Computed values

harmonic transition-state theory on RPBE//rev-vdW-DF2 gives the fragmentation of adsorbed SiH3Cl into adsorbed SiH2Cl and one hydrogen adatom on the Si-terminated (112) face of tetragonal WSi2 with silicon predeposited at an areal density of 14.5 atoms/nm² (lateral cell area: 1.24 nm²) (remark: the surface itself rearranges; the layer rearranges into a lower form than its reference; the search may have missed a lower arrangement of the layer) a log₁₀ of the surface reaction probability per collision from the gas phase at 300 °C of -7.0.